{"compound": "B2 N2 U3", "space_group": "No. 166", "method": "r²SCAN", "largest atomic magnetic moment [μB]": 1.27, "magnetisation μ0M [T]": 0.00, "absolute value of the spin polarization at EF [%]": 0.0, "energy advantage of parallel spin alignment over the best alternative arrangement [meV per magnetic atom]": -6}